First-principles data

bilayer of α-In2Se3 (fourfold side up) on α-In2Se3 (fourfold side down) with its upper layer shifted 5/12 of the cell's long diagonal from AbBcA AcBbA stacking, at +4% biaxial strain, sites lettered from the bottom, anions in capitals, AbBcA BaCcB is at 1/3 by r2SCAN+rVV10 (remark: not checked against measurements) -> ΔE vs. AbBcA BaCcB stacking 15.03 meV per unit cell, interlayer gap Δz between the interfacial atomic planes 3.026 Å, change in electrostatic potential from the bottom vacuum to the top vacuum 16.5 mV